Calculated properties

Q: What does GGA-PBE give for the (010) surface of PdNiGeSi (Pmc21) (18.2 Å film)?
A: The mean nearest-neighbor separation is 2.374 Å, the geometric slab thickness excluding atomic radii is 16.85 Å and the shortest nearest-neighbor distance is 2.334 Å.

Task: estimate the PET-OMat-S (machine-learned potential) result for InAlN2 (Cm).
Answer: volume per atom 13.1 Å³ per atom

Task: estimate the GGA-PBE result for ZrTi$_{2}$VC$_{2}$N$_{2}$ (P2/m).
Answer: density of states within about 0.4 eV of the Fermi energy 0.416 states/eV per atom and excess enthalpy over a mechanical mixture of R-3m Ti$_{3}$VC$_{2}$N$_{2}$ and R-3m Zr$_{3}$VC$_{2}$N$_{2}$ 42.96 meV/atom

Task: estimate the GGA-PBEsol result for the Mn$_{3}$Ge (111) surface (Pm-3m) (slab thickness = 8.3 Å).
Answer: mean nearest-neighbor separation 2.482 Å, geometric slab thickness excluding atomic radii 6.566 Å and shortest nearest-neighbor distance 2.464 Å

Q: What does GGA-PBE give for MgZn$_{3}$Si$_{4}$N$_{8}$ (P1) (remark: doubtful: it includes the strain energy of another functional's geometry)?
A: The E$_{form}$ is -0.89 eV/atom.

Q: What does r²SCAN give for a substitutional Pb impurity at the Sb site (Pb$_{Sb}$) in Nb$_{3}$Sb (P4$_{2}$/mmc) (25% Pb-doped, under -2.4% (001) epitaxial strain) (remark: doubtful)?
A: The density of states within about 0.4 eV of the Fermi energy is 0.583 states/eV per atom.

Task: estimate the HSE result for a substitutional As impurity at the Se site (As$_{Se}$) (site 3 of 4) in Hf$_{2}$ZrS$_{2}$Se$_{4}$ (P3m1) (1 in every 16 substituted) (remark: doubtful: a missing or small moment may come from starting with too little spin, or none).
Answer: theoretical widest DOS gap near the Fermi level E$_{F}$ 0.317 eV, theoretical energy separation between the highest filled and lowest empty states 0.000 eV, total spin moment m$_{s}$ of the cell 0.000 μB and highest spin moment of any atom 0.000 μB

Task: estimate the DFT-LDA result for a neutral S vacancy in CsLiSO4 (P63) (28-atom cell).
Answer: total spin moment m$_{s}$ of the cell 6 μB and highest spin moment of any atom 1.450 μB

Q: What does PBE+D3(BJ) give for a neutral Te vacancy (site 2 of 3) in Ga2TeSe (Cm) (36-atom cell)?
A: The mean radial shift ⟨Δr⟩ of the defect's first neighbours (negative if inward) is -0.335 Å and the maximum atomic displacement in the host lattice is 0.585 Å.

Q: What does GGA-PBEsol give for a substitutional Sc impurity at the Al site (Sc$_{Al}$) (site 2 of 6) in GaAl$_{3}$N$_{4}$ (Pm) (1 in every 12 substituted)?
A: The energy of substitution is 0.13 eV.

Task: estimate the GGA-PBEsol result for PtNiGeSi (Pmc21).
Answer: lowest q = 0 optical phonon frequency ν$_{opt}$ (minus sign if imaginary) 91.39 cm-1

Q: What does GGA-PBEsol give for a (10-10) thin film of ScAgGe (~8 Å thick, indexed on the ordered crystal's axes, outermost Ag replaced by Au)?
A: The E$_{vac}$ − E$_{F}$ is 4.08 eV.

Task: estimate the GGA-PBEsol result for a substitutional Zr impurity at the Hf site (Zr$_{Hf}$) in Hf$_{3}$InN$_{4}$ (Pm-3m) (1 in every 24 substituted) (remark: doubtful).
Answer: energy of substitution -0.20 eV

Q: What does r²SCAN give for In$_{2}$Al$_{2}$AsSb$_{3}$ (Pm)?
A: The volume per atom is 30.4 Å³ per atom.

Q: What does SevenNet-l3i5 (machine-learned potential) give for WSiC$_{2}$ (P6$_{3}$mc)?
A: The lowest q = 0 optical phonon frequency ν$_{opt}$ (minus sign if imaginary) is 55.23 cm-1.

Task: estimate the GGA-PBEsol result for an atomically thin sheet of La$_{2}$C$_{2}$IBr.
Answer: density of states within about 0.4 eV of the Fermi energy 0.284 states/eV per atom